First-principles data

Ba2Mg3Al in R-3m, neutral magnesium vacancy defect, 24-atom cell, μi = μi(pure element); DFT-r2SCAN; energy of formation: 0.85 eV
Ta3Cr8Ga in P3m1, neutral Cr vacancy (site 2 of 4), 36-atom cell, from the pure elements; DFT-r2SCAN; energy of formation: 2.15 eV
YRhPtSi2 in I-4m2, neutral native rhodium interstitial, 25-atom cell, μi = μi(pure element); DFT-r2SCAN; energy of formation: 1.78 eV
MnFePdNi in Cm, neutral antisite nickel on the palladium sublattice, 32-atom cell, μi = μi(pure element); DFT-PBEsol; energy of formation: -0.20 eV